[DD-RSH-CAM] cristobalite-like GeSe2 (I-42d), Mg interstitial (remark: this charge state isn't settled): r_min(Mg–Se), charge state q = -2 = 2.55 Å